Simulation summary

compound, space group, system, method, result
SrLaFeTcO6, No. 7, -, r²SCAN, E_f -2.60 eV per atom
Cd2MnI6, No. 6, -, r2SCAN+U, volumetric mass density 5.09 g cm⁻³; energy relative to competing phases 32 meV/atom
MgV2Te2Se, No. 40, -, "the learned potential PET-OMATPES, at its own relaxed structure and not DFT's", volume V after geometry optimisation with a machine-learned force field 22.78 Å³ per atom; formation energy from a machine learning potential at its own optimized geometries -0.818 eV per atom; machine-learned force field energy above the hull of competing phases at MLFF-optimised geometries 55 meV/atom
Zr3Si7C7N3, No. 156, -, PBE, E_f -0.60 eV per atom
TlScSe2, R-3m, -, HSE06, calculated Eg^dir 1.94 eV
Ba2CrOsO6, No. 186, transition: Curie, "PBE force theorem, mean field", mean-field Curie temperature from the magnetic force theorem 1060 K
CaAlOsO5, No. 15, -, r2SCAN+rVV10, V/N 11.9 Å³ per atom
Li3VS4, No. 215, -, r2SCAN+rVV10, partial charge on sulfur from Bader analysis -1.06 e